{"formula": "the aqueous conversion of [Sr(C3H2O4)(OH)(H2O)5]⁻ (roughly dodecahedral, singlet, ligand bound by 2 carboxyl O) to [Sr(C3H2O4)(OH)(H2O)4]⁻ (capped trigonal prismatic, singlet, ligand bound by 2 carboxyl O)", "case": "balanced by liquid water; ligand, in any protonation state: malonate", "xc": "LC-ωPBE-D3(BJ)/SMD//B3LYP-D4 with no outer waters", "remark": "not checked against measurements", "standard-state Gibbs free energy change (25 °C) [kJ/mol]": -12.8}